Q: What does GGA-PBEsol give for the (010) surface plane of orthorhombic Ca2In (Pnma) (10.6 Å thick)?
A: The mean NN distance is 3.279 angstrom, the slab thickness d between the centres of the outermost atoms is 9.108 angstrom and the minimum nearest-neighbour distance is 3.187 angstrom.

Q: What does MS-PBEl give for the (100) surface plane of orthorhombic VPt2Pd6 (Fmmm) (3.8 Å thick) (remark: doubtful)?
A: The density of states within about 0.2 eV of the Fermi energy is 1.029 states/eV per atom.

Task: estimate the MACE-MPA-0 (machine-learned potential) result for the point defect V_Pd (q = 0) (site 5 of 7) in orthorhombic Pd14ZnAs (Amm2) (32-atom host supercell, chemical potentials taken from the elemental phases).
Answer: defect formation energy 1.23 eV

Q: What does PET-OMat-S (machine-learned potential) give for monoclinic LuInSc2Tl4Se8 (C2/m)?
A: The B0 is 41 GPa.